First-principles data

When intact adsorbed HfCl4 on amorphous Al2O3 with a surface fluorine density of 7.2 nm⁻² (coverage 0.90 per nm²) is calculated with r2SCAN on r2SCAN+rVV10 geometries (remark: one small patch, and a learned potential made the glass; the surface is metastable, as it has a lower form; at best metastable, as a reacted form is lower), the shift of the vacuum level by the adsorbate (relative to the adsorbate-free surface) is 0.59 eV.